Calculated properties

| Formula | System | Theory | ECN of Sn | d_mean(Sn), bond length [Å] | ECN of Zr | d_mean(Zr), bond length [Å] | ECN of O | d_mean(O), bond length [Å] |
|---|---|---|---|---|---|---|---|---|
| Sn-alloyed polar Pca2₁ ZrO2 with Sn on 18.8% of cation sites | cell and ions relaxed to zero stress, single Zr26Sn6O64 SQS cell | r²SCAN+rVV10 | 6.1 | 2.097 | 6.6 | 2.142 | 3.3 | 2.133 |